rVV10 predicts that C₁₀H₁₈Br₂N₄O₂Sn (P1̄, no. 2) (remark: doubtful: the cell isn't fully relaxed) has a cell volume per atom of 11 Å^3/atom.
DFT-PBEsol predicts that AgSmTe₂ (R3̄m, no. 166) has a cell volume per atom of 28 Å^3/atom.